DFT results

## orthorhombic ordered Ge0.75Si0.25O2 (space group Cmmm, no. 65)
GGA-PBE results
hole effective mass (harmonic mean over directions): 1.346 m_0

## trigonal Al3PAsSb (space group P3m1, no. 156), at 2 GPa
GW (G₀W₀@PBE) results
theoretical minimum direct band gap: 1.242 eV

## rhombohedral Sc2RuFeO6 (space group R3, no. 146)
r²SCAN results
largest atomic spin magnetic moment: 3.952 μB

## tetragonal ordered Hf2Al0.5Ga0.5 (space group P4/mcc, no. 124)
LDA (VWN) results
DOS near EF (about ±0.4 eV): 0.994 states/eV per atom